* free-standing HfO2 slab (parent phase: antipolar orthorhombic Pbca, orientation: (100), cation layers: 6), planes indexed using lattice constants 10.0, 5.2, 5.0 Å, after adsorption of 1 HCl on each face of the 26 Å² cell: HSE06 on r²SCAN+rVV10 geometries (remark: this method missed its lab check; sensitive to the arrangement of H; the k-mesh can miss a band edge) IE from the bulk valence band edge (two-face mean) 9.45 eV
* a free-standing (110) film of 4 cation layers cut from polar orthorhombic (Pca21) ZrO2, polar axis c, bare: one-shot HSE06 on r²SCAN+rVV10 orbitals and geometries (remark: not checked against measurements; the k-mesh can miss a band edge) mean IE of the two faces 6.75 eV, electron affinity averaged over both surfaces 1.48 eV, computed bandgap (counting any surface states) 5.27 eV
* polar o-phase (Pca21) Hf0.5Zr0.5O2 (101) film with 8 layers of metal ions and vacuum on both sides, polar axis along c, alternating Hf and Zr planes, 1 NH2⁻ adsorbed on the positive surface and 1 H⁺ on the negative surface per 37 Å² cell: one-shot HSE06 on r²SCAN+rVV10 orbitals and geometries (remark: not checked against measurements; sensitive to the arrangement of H; the k-mesh can miss a band edge) ionization potential (IP) on the positive-polarization side 6.89 eV, ionization potential (IP) of the negative polar face 6.47 eV, Eea (positively polarised face) 1.74 eV, EA of the negatively polarized surface 1.32 eV, computed bandgap (counting any surface states) 5.15 eV